First-principles data

Q: What does B3LYP-D4/C-PCM with no outer waters give for aqueous [In(C4H13N3)(H2O)3]³⁺ (distorted octahedral, singlet, ligand bound by 3 amine N; ligand, in any protonation state: diethylenetriamine)?
A: The oxygen–hydrogen bond length for the most positive hydrogen is 0.974 Å, the vibrational zero-point energy is 697.1 kJ mol⁻¹ and the number of atoms directly bonded to the indium atom is 6.

Q: What does B3LYP-D4/C-PCM with no outer waters give for the dication [Ru(C2H4NO2)(H2O)4]²⁺ in water (octahedral, doublet, ligand bound by 1 amine N and 1 carboxyl O; ligand, in any protonation state: glycinate)?
A: The oxygen–hydrogen bond length for the most positive hydrogen is 0.974 Å, the vibrational zero-point energy is 459.1 kJ mol⁻¹ and the number of atoms directly bonded to the ruthenium atom is 6.

Q: What does B3LYP-D4/C-PCM with no outer waters give for the monocation [VCl(H2O)5]⁺ in water solution (octahedral, quartet)?
A: The oxygen–hydrogen bond length for the most positive hydrogen is 0.971 Å, the vibrational zero-point energy is 322.6 kJ mol⁻¹ and the number of atoms directly bonded to the vanadium atom is 6.

Q: What does B3LYP-D4/C-PCM with no outer waters give for aqueous [Hf(OH)3(H2O)4]⁺ (pentagonal bipyramidal, singlet)?
A: The oxygen–hydrogen bond length for the most positive hydrogen is 0.971 Å, the vibrational zero-point energy is 355.4 kJ mol⁻¹ and the number of atoms directly bonded to the hafnium atom is 7.

Q: What does B3LYP-D4/C-PCM with no outer waters give for [BOF(OH)2]²⁻ dissolved in water (tetrahedral, singlet)?
A: The oxygen–hydrogen bond length for the most positive hydrogen is 0.966 Å, the vibrational zero-point energy is 92.7 kJ mol⁻¹ and the number of atoms directly bonded to the boron atom is 4.

Q: What does B3LYP-D4/C-PCM with no outer waters give for the dication [Ru(C3H4N2)(H2O)5]²⁺ in water (octahedral, singlet, ligand bound by 1 ring N, protonated at ring N; ligand, in any protonation state: pyrazole)?
A: The oxygen–hydrogen bond length for the most positive hydrogen is 0.972 Å, the vibrational zero-point energy is 525.9 kJ mol⁻¹ and the number of atoms directly bonded to the ruthenium atom is 6.

Task: estimate the B3LYP-D4/C-PCM with no outer waters result for [HfF2(OH)2(H2O)2](aq) (distorted octahedral, singlet).
Answer: oxygen–hydrogen bond length for the most positive hydrogen 0.971 Å, vibrational zero-point energy 195.5 kJ mol⁻¹ and number of atoms directly bonded to the hafnium atom 6

Task: estimate the B3LYP-D4/C-PCM with no outer waters result for aqueous [Pt(NH3)2(OH)(H2O)]⁺ (square planar, singlet).
Answer: oxygen–hydrogen bond length for the most positive hydrogen 0.974 Å, vibrational zero-point energy 307.6 kJ mol⁻¹ and number of atoms directly bonded to the platinum atom 4

Q: What does B3LYP-D4/C-PCM with no outer waters give for the monocation [Cu(C6H5O)(H2O)5]⁺ in water solution (octahedral, doublet, ligand bound by 1 phenolic O; ligand, in any protonation state: phenolate)?
A: The oxygen–hydrogen bond length for the most positive hydrogen is 0.972 Å, the vibrational zero-point energy is 563.5 kJ mol⁻¹ and the number of atoms directly bonded to the copper atom is 6.

Q: What does B3LYP-D4/C-PCM with no outer waters give for [Ni(C2O4)2(H2O)2]²⁻ dissolved in water (octahedral, triplet, ligand bound by 4 carboxyl O; ligand, in any protonation state: oxalate)?
A: The oxygen–hydrogen bond length for the most positive hydrogen is 0.971 Å, the vibrational zero-point energy is 264.6 kJ mol⁻¹ and the number of atoms directly bonded to the nickel atom is 6.

Q: What does B3LYP-D4/C-PCM with no outer waters give for aqueous [Ni(N2H4)(H2O)5]²⁺ (octahedral, triplet, ligand bound by 1 amine N; ligand, in any protonation state: hydrazine)?
A: The oxygen–hydrogen bond length for the most positive hydrogen is 0.971 Å, the vibrational zero-point energy is 475.3 kJ mol⁻¹ and the number of atoms directly bonded to the nickel atom is 6.

Task: estimate the B3LYP-D4/C-PCM with no outer waters result for [WO3(H2SiO4)]²⁻ dissolved in water (distorted trigonal bipyramidal, singlet, ligand bound by 2 O, protonated at O ×2; ligand, in any protonation state: silicate).
Answer: oxygen–hydrogen bond length for the most positive hydrogen 0.968 Å, vibrational zero-point energy 118.1 kJ mol⁻¹ and number of atoms directly bonded to the tungsten atom 5

Q: What does B3LYP-D4/C-PCM with no outer waters give for the [Ru(CH4N2O)(H2O)5]³⁺ complex in water (octahedral, doublet, ligand bound by 1 carbonyl O; ligand, in any protonation state: urea)?
A: The oxygen–hydrogen bond length for the most positive hydrogen is 0.975 Å, the vibrational zero-point energy is 511.5 kJ mol⁻¹ and the number of atoms directly bonded to the ruthenium atom is 6.

Task: estimate the B3LYP-D4/C-PCM with no outer waters result for the monocation [In(NO3)2(H2O)4]⁺ in water solution (octahedral, singlet, ligand bound by 2 O; ligand, in any protonation state: nitrate).
Answer: oxygen–hydrogen bond length for the most positive hydrogen 0.974 Å, vibrational zero-point energy 349.0 kJ mol⁻¹ and number of atoms directly bonded to the indium atom 6

Task: estimate the B3LYP-D4/C-PCM with no outer waters result for aqueous [CoF3(OH)]²⁻ (tetrahedral, quartet).
Answer: oxygen–hydrogen bond length for the most positive hydrogen 0.968 Å, vibrational zero-point energy 41.0 kJ mol⁻¹ and number of atoms directly bonded to the cobalt atom 4

Q: What does B3LYP-D4/C-PCM with no outer waters give for [Sn(C2O4)(OH)2(H2O)2](aq) (octahedral, singlet, ligand bound by 2 carboxyl O; ligand, in any protonation state: oxalate)?
A: The oxygen–hydrogen bond length for the most positive hydrogen is 0.975 Å, the vibrational zero-point energy is 268.3 kJ mol⁻¹ and the number of atoms directly bonded to the tin atom is 6.

Q: What does B3LYP-D4/C-PCM with no outer waters give for [Zn(C4H4O5)(H2O)5](aq) (octahedral, singlet, ligand bound by 1 carboxyl O, protonated at alcohol O; ligand, in any protonation state: L-malate)?
A: The oxygen–hydrogen bond length for the most positive hydrogen is 0.971 Å, the vibrational zero-point energy is 552.6 kJ mol⁻¹ and the number of atoms directly bonded to the zinc atom is 6.

Task: estimate the B3LYP-D4/C-PCM with no outer waters result for the monocation [Zn(C3H6NO3)(H2O)4]⁺ in water solution (octahedral, singlet, ligand bound by 1 amine N and 1 carboxyl O, protonated at alcohol O; ligand, in any protonation state: L-serinate).
Answer: oxygen–hydrogen bond length for the most positive hydrogen 0.971 Å, vibrational zero-point energy 529.1 kJ mol⁻¹ and number of atoms directly bonded to the zinc atom 6

Q: What does B3LYP-D4/C-PCM with no outer waters give for the monocation [Al(C4H4O4)(H2O)5]⁺ in water solution (octahedral, singlet, ligand bound by 1 carboxyl O; ligand, in any protonation state: succinate)?
A: The oxygen–hydrogen bond length for the most positive hydrogen is 0.972 Å, the vibrational zero-point energy is 555.2 kJ mol⁻¹ and the number of atoms directly bonded to the aluminum atom is 6.

Q: What does B3LYP-D4/C-PCM with no outer waters give for [Ni(C4H5NO4)(H2O)3](aq) (octahedral, triplet, ligand bound by 1 amine N and 2 carboxyl O; ligand, in any protonation state: L-aspartate)?
A: The oxygen–hydrogen bond length for the most positive hydrogen is 0.971 Å, the vibrational zero-point energy is 459.3 kJ mol⁻¹ and the number of atoms directly bonded to the nickel atom is 6.

Task: estimate the B3LYP-D4/C-PCM with no outer waters result for the aqueous [TaO(C6H4O2)(OH)2(H2O)]⁻ ion (distorted octahedral, singlet, ligand bound by 2 phenolic O; ligand, in any protonation state: catecholate).
Answer: oxygen–hydrogen bond length for the most positive hydrogen 0.971 Å, vibrational zero-point energy 365.2 kJ mol⁻¹ and number of atoms directly bonded to the tantalum atom 6

Task: estimate the B3LYP-D4/C-PCM with no outer waters result for aqueous [Cu(C6H4O2)(H2O)2] (distorted tetrahedral, doublet, ligand bound by 2 phenolic O; ligand, in any protonation state: catecholate) (remark: a ligand is largely a radical, so the oxidation state is only formal).
Answer: oxygen–hydrogen bond length for the most positive hydrogen 0.971 Å, vibrational zero-point energy 349.4 kJ mol⁻¹ and number of atoms directly bonded to the copper atom 4

Task: estimate the B3LYP-D4/C-PCM with no outer waters result for the dication [Co(NH3)3(H2O)3]²⁺ in water (octahedral, quartet).
Answer: oxygen–hydrogen bond length for the most positive hydrogen 0.971 Å, vibrational zero-point energy 490.8 kJ mol⁻¹ and number of atoms directly bonded to the cobalt atom 6

Task: estimate the B3LYP-D4/C-PCM with no outer waters result for [Ge(H2PO4)2(OH)2(H2O)](aq) (trigonal bipyramidal, singlet, ligand bound by 2 phosphoryl O, protonated at phosphoryl O ×4; ligand, in any protonation state: phosphate).
Answer: oxygen–hydrogen bond length for the most positive hydrogen 0.974 Å, vibrational zero-point energy 348.3 kJ mol⁻¹ and number of atoms directly bonded to the germanium atom 5